First-principles data

Calculations on Sn2Si3CGe4 in #44 with PET-OMat-S (machine-learned potential) yield a V/N of 22 Å3/atom.